r²SCAN+rVV10 predicts that lone nickel atom on a free-standing one-layer 1T-ZrS2 membrane with one missing S atom in the top face (where the adatom comes to rest after approaching the upper face) has a Bader charge of Ni of -0.22 e, a Hirshfeld moment of Ni of 0.00 μB, a net spin moment of 0 μB, a shortest Ni-S distance of 2.17 Å and a shortest Ni-Zr distance of 2.66 Å.
r²SCAN-D4//ωB97X-D3(BJ) predicts that the unimolecular decomposition of PdF4(g) to PdF3(g) and F(g) (remark: not checked against measurements) has a bond dissociation energy at 0 K of 2.22 eV.
DD-r²SCAN gives a V(O)-P(Si) pair in alpha-quartz silica (P3_221, No. 154) (total magnetic moment 0 μB for q = +1 and 1 μB for q = 0, metastable configuration at q = 0) (remark: the carrier changes its orbital on the way; one vibration describes it poorly; from an extrapolated curve; such barriers missed their lab check, and real ones can be far lower) a classical capture barrier from the configuration-coordinate curves (electron capture at charge +1) of 0.05 eV.
rev-vdW-DF2 predicts that the saddle-point configuration for an inward C hop at the Ir(100) surface (1.7 C/nm², most stable surface site ↔ most stable subsurface site within the top 2.15 Å) (remark: the real surface reconstructs, unlike this one) has a largest displacement of a host atom of 1.13 Å and a strain energy of the host lattice of 2.17 eV.
LAK on r²SCAN geometries gives an O atom (bonded to 2 In, 1 Ga and 1 Zn; 2.74 Å from the defect) at an O vacancy (charge +2; the missing O was bonded to 1 In, 1 Ga and 1 Zn; nearest metals In at 2.2 Å, Zn at 2.7 Å, Ga at 2.8 Å, Zn at 3.0 Å and Zn at 3.2 Å) in a-InGaZnO4 (low density, 5.24 g/cc) (remark: such values missed their lab check; a learned potential made the glass) a quadrupole coupling C_Q of ¹⁷O of 3.14 MHz.
HSE06 ΔSCF gives an O atom (bonded to 2 Si at 1.60 to 1.67 Å with an angle of 148°; 3.4 Å from the defect's centre; 1.6 Å into the amorphous SiO2 from the interface at the C face (000-1) of 4H-SiC) at interstitial C (charge -1; spin moment 1 μB; 0.4 Å into the amorphous SiO2 from the interface at the C face (000-1) of 4H-SiC) in a stack of SiO2/4H-SiC (polar faces, model 3) (remark: atoms' shifts narrowly missed their lab check; one small model of the interface; the mean of any spin-split line; a lower structure may be missing) a core-level O 1s binding-energy shift (relative to the same atom without the defect) of -1.33 eV.
CCSD(T)//ωB97X-D3(BJ) predicts that the gas-phase ion-pair formation e⁻ + AlH(SiMe3) → AlH⁻ + SiMe3⁺ + e⁻ (remark: not checked against measurements) has a thermochemical threshold energy at 0 K of 7.55 eV.
r2SCAN meta-GGA gives a primary Si recoil in ordered Si0.5Ge0.5 (F-43m, No. 216) (PKA coordinated by 4 Ge, 144-atom supercell, 0 K, recoil about 3° off [110] and 38° from the direction to a bonded neighbor, impact parameter 0.2 Å with the Si atom 3.9 Å ahead, single trajectory, PKA energy 20.6 eV) (remark: not checked against measurements) a potential energy over the perfect crystal's (at the trajectory's highest frame) of 16.27 eV.